| Compound | Space group | Theory | Remark | E_mix (ref. WAu₅Pd₂ and WAu₅Zn₂, both Fmmm) [meV per atom] |
|---|---|---|---|---|
| orthorhombic PdZn₃Au₁₀W₂ | Amm2 | TM | doubtful: it includes the strain energy of another functional's geometry | -21.64 |
| orthorhombic PdZnAu₅W | Fmm2 | GGA-PBEsol | doubtful: the cell and its end members may not have kept one structure | -22.68 |